V12AuGa3 (Pmmm, no. 47), neutral vanadium vacancy (Vac_V) (site 3 of 5), 32-site supercell, all Δμ = 0 relative to the elemental phases / DFT (r2SCAN) / formation energy 1.98 eV
Zr2TaC2 (C2/c, no. 15), neutral C vacancy (VC), 30-site supercell, all Δμ = 0 relative to the elemental phases / DFT (r2SCAN) / formation energy 2.76 eV
Sc4InN3 (P6_3/mmc, no. 194), neutral Sc self-interstitial (Sc_i), 48-site supercell, all Δμ = 0 relative to the elemental phases / DFT-PBEsol / formation energy 2.58 eV
Zr4C3Si (P6_3/mmc, no. 194), neutral Si vacancy (VSi), 64-site supercell, all Δμ = 0 relative to the elemental phases / DFT (r2SCAN) (remark: doubtful) / formation energy 1.87 eV
La2MnPt4Si3 (P-4m2), neutral La vacancy, 30-atom cell, from the pure elements / DFT-PBEsol (remark: not the ground state) / formation energy 4.51 eV
ordered Hg0.75Zn0.25S (P-43m, no. 215), neutral Zn vacancy (VZn), 32-site supercell, all Δμ = 0 relative to the elemental phases / DFT (r2SCAN) / formation energy 3.99 eV
ordered Zr0.5Ti0.5Ge0.5Si1.5 (C222_1, no. 20), neutral Zr-on-Ge antisite (ZrGe), 36-site supercell, all Δμ = 0 relative to the elemental phases / BLYP (remark: doubtful: it includes the strain energy of another functional's geometry) / formation energy 0.77 eV
monazite-type CaSO4, neutral O self-interstitial (O_i), 24-site supercell, all Δμ = 0 relative to the elemental phases / DFT-PBEsol / formation energy 2.53 eV
Zn7S5Te2 (Cm, no. 8), neutral Zn-on-Te antisite (ZnTe) (site 1 of 2), 28-site supercell, all Δμ = 0 relative to the elemental phases / r²SCAN-L (remark: doubtful: it includes the strain energy of another functional's geometry) / formation energy 3.28 eV
ordered In0.4Al0.6N (C2, no. 5), neutral N vacancy (VN) (next to 2 Al), 30-site supercell, all Δμ = 0 relative to the elemental phases / DFT-PBEsol / formation energy 3.35 eV
In5Ga2PSb6 (Cm), neutral Ga-on-In antisite (site 1 of 5), 42-atom cell, from the pure elements / DFT-PBEsol / formation energy -0.14 eV
Ag3SbF12 (P-1, no. 2), neutral F vacancy (VF) (site 6 of 6), 32-site supercell, all Δμ = 0 relative to the elemental phases / DFT-PBEsol / formation energy 3.06 eV
Mg2NiAg (Fm-3m, no. 225), neutral Ag vacancy (VAg), 32-site supercell, all Δμ = 0 relative to the elemental phases / optB88-vdW (remark: doubtful: it includes the strain energy of another functional's geometry) / formation energy 0.67 eV
ScPdZn4 (F-43m, no. 216), neutral Sc vacancy (VSc), 24-site supercell, all Δμ = 0 relative to the elemental phases / DFT (r2SCAN) / formation energy 1.08 eV
WSeS (P-6m2), neutral W-on-S antisite, 24-atom cell, from the pure elements / r²SCAN+rVV10 / formation energy 6.58 eV
Ta3MoC2 (P3m1, no. 156), neutral C self-interstitial (C_i), 24-site supercell, all Δμ = 0 relative to the elemental phases / DFT (r2SCAN) / formation energy 0.05 eV
ordered Hf0.75Ti0.25C (Pmmm, no. 47), neutral Hf vacancy (VHf) (site 2 of 2), 32-site supercell, all Δμ = 0 relative to the elemental phases / PET-OMat-S (machine-learned potential) / formation energy 8.96 eV
RuFe2Ga (F-43m, no. 216), neutral Ru-on-Fe antisite (RuFe) (next to 4 Fe and 4 Ru), 32-site supercell, all Δμ = 0 relative to the elemental phases / DFT-PBEsol / formation energy 0.91 eV
TaAl2 (Pnma, no. 62), neutral Al vacancy (VAl) (site 1 of 2), Ta-rich environment, 24 atoms per supercell / DFT-PBEsol / formation energy 1.82 eV
ordered Zr0.5Ti0.5VSi4 (P1, no. 1), neutral N interstitial (N_i), 36-site supercell, all Δμ = 0 relative to the elemental phases / DFT (r2SCAN) / formation energy 0.41 eV
Ge3Si6C (Imm2), neutral Si vacancy (site 4 of 6), 50-atom cell, from the pure elements / AM05 (remark: doubtful: it includes the strain energy of another functional's geometry) / formation energy 1.63 eV
BaMnCO3F2 (P6_3/m, no. 176), neutral Mn vacancy (VMn), 48-site supercell, all Δμ = 0 relative to the elemental phases / r²SCAN+rVV10 / formation energy 3.42 eV
BaMgS2O8 (R-3, no. 148), neutral Mg vacancy (VMg), 48-site supercell, all Δμ = 0 relative to the elemental phases / DFT-PBEsol / formation energy 10.29 eV
Zr3PdCu2Al3 (P31m, no. 157), neutral Zr-on-Cu antisite (ZrCu), 27-site supercell, all Δμ = 0 relative to the elemental phases / hybrid DFT (HSE06) (remark: doubtful: it includes the strain energy of another functional's geometry) / formation energy 2.78 eV